SiO2 on Si(001) under 1.5% biaxial tension, Si atom (bonded to 4 O at 1.60 to 1.63 Å; 5.2 Å into the amorphous SiO2 from the interface) in a stack / PBEsol ΔSCF on HSE06 geometries (remark: atoms' shifts narrowly missed their lab check; one small model of the interface; the frozen core made Si's shifts 12% too large in test molecules; includes this model's interface dipole) / core-level Si 2p binding-energy shift (relative to the mean line inside the Si): 4.06 eV / initial-state part of the Si 2p shift (relative to the mean line inside the Si): 1.68 eV / final-state (screening) part of the Si 2p shift (relative to the mean line inside the Si): 2.38 eV